First-principles data

| compound | symmetry | case | theory | remark | result |
|---|---|---|---|---|---|
| AgCu2PbSe4 | I-42m | - | SevenNet-l3i5 (machine-learned potential) | - | atomic volume 25 A^3/atom |
| HfW2TaC4 | C2/m | - | DFT (r2SCAN) | - | ρ 14.61 g/cm³; avg. NN distance rNN 2.201 angstrom; length of lattice vector a 10.41 angstrom; lattice parameter b 3.144 angstrom; c lattice constant 5.468 angstrom; angle β between the conventional lattice vectors a and c 100.0 ° |
| RuPtRhAl | F-43m | cell parameters taken from RuPtNiAl | HSEsol | - | average electron speed at the Fermi level 2.932 10⁵ m/s |
| SnC2N2Se2 | P-1 | at p = 1 GPa | r²SCAN+rVV10 | doubtful | orientationally averaged effective hole mass (harmonic average) 0.577 m0 |
| Ba2CuInO3S | P4/nmm | under +1.5% shear between [110] and [001] | DFT (r2SCAN) | - | strong-absorption onset (α = 10 μm⁻¹) 2.945 eV; optical reflectivity at a wavelength of 589 nm 17.53 %; refractive index n (λ = 589 nm) 2.429; k (589 nm) 0.149; refractive index n (λ = 193 nm) 2.555; k (193 nm) 1.018 |
| PtCo3Ni | R3m | +1.5% uniaxial deformation along [010] | hybrid DFT (HSE06) | - | atomic volume 13 A^3/atom |
| B7N4P3 | I-4m2 | +1% uniaxial deformation along [100] | PET-MAD-S 1.6 (machine-learned potential) | - | atomic volume 8 A^3/atom |
| NaBaTiBiO6 | F-43m | under biaxial strain of -0.5% in the (001) plane | evGW0@r²SCAN | - | theoretical band gap Eg 2.9 eV |
| Pd5Mn2Sb | I4/mmm | - | DFT (PBEsol) | not the ground state; without LO-TO splitting | maximum zone-center phonon frequency (no LO-TO splitting) 251 cm⁻¹ |
| Y4Au3Sb | I4/mmm | - | PET-MAD-S 1.6 (machine-learned potential) | - | elastic constant C44 19.49 GPa; polycrystalline Poisson's ratio ν (Hill average) 0.362; longitudinal wave speed cL in a polycrystal 3.402 km s⁻¹; transverse wave speed cT in a polycrystalline solid 1.583 km s⁻¹; Debye temperature (elastic) 183.8 K |
| Al8P7As | Fmm2 | - | MS0 | - | atomic volume 21 A^3/atom |
| Rb2CdPbTe4 | I-42m | - | TPSSh | - | theoretical smallest direct gap 1.023 eV |
| La2Rh2PdSn3 | Amm2 | under biaxial strain of +2% in the (001) plane, other dimensions fixed | DFT (r2SCAN) | - | theoretical band gap Eg 0.0 eV |
| CoPt3 | Cmmm | - | DFT (r2SCAN) | - | theoretical band gap Eg 0.0 eV |
| Lu3ScSb4 | Pm-3m | - | DFT (LDA) | - | theoretical band gap Eg 0.0 eV |
| CrO | P4_2/mmc | - | hybrid DFT (HSE06) | - | maximum atom-resolved spin moment 3.416 μ_B |